When an isolated neutral Na–La atom pair (ΔE = E_pair − ΣE_atom, lowest electronic state identified) is calculated with scalar-relativistic ωB97M-V (remark: not checked against measurements), the interaction energy (0.2 Å apart) is 10775.6 eV, the interaction energy (0.25 Å apart) is 6640.2 eV, the interaction energy (0.3 Å apart) is 4409.2 eV, the interaction energy (0.35 Å apart) is 3043.1 eV, the interaction energy (0.4 Å apart) is 2138.9 eV and the interaction energy (0.45 Å apart) is 1542.5 eV.